Simulation summary

Calculations on Zr at the Al Σ3 (112)[11̄0] symmetric tilt GB (fcc) (solute on the Al site 1.5 Å away from the interface plane, boundary area of 0.78 nm² per solute atom) with r2SCAN meta-GGA (remark: this method missed its lab check; may depend on the cell's size) yield an energy change on moving the solute from a substitutional site in bulk Al to the segregation site of -0.06 eV.